Platinum at an interstitial site in gallium mononitride (charge +1, spin 1/2, about C1 symmetry, nucleus: Ga with 4 N at 1.90 to 1.95 Å, 3.63 Å from the atom with the most spin) was studied in r2SCAN on HSE06 geometries, where its ⁶⁹Ga quadrupole coupling constant equals -7.88 MHz and its net unpaired spin inside the atomic Voronoi polyhedron equals 0.002 electrons. Substitutional calcium on the gallium site neighboring substitutional carbon on the oxygen site in β-gallia [C2/m] (charge 0, spin 1/2, on the O site with 3 Ga at a mean 1.91 Å and the Ga site with 6 O at a mean 2.00 Å, about C1 symmetry, nucleus: Ga with 5 O at 1.99 to 2.08 Å and 1 C at 2.06 Å, 2.06 Å from the atom with the most spin) was studied in DD-PBE0 on HSE06 geometries, where its ⁶⁹Ga quadrupole coupling constant equals -27.8 MHz and its net unpaired spin inside the atomic Voronoi polyhedron equals 0.006 electrons.